post-perovskite calcium iridate
functional: PBE+D3
single-crystal elastic constant C33: 342 GPa
single-crystal elastic constant C44: 62.8 GPa
single-crystal elastic constant C66: 74.9 GPa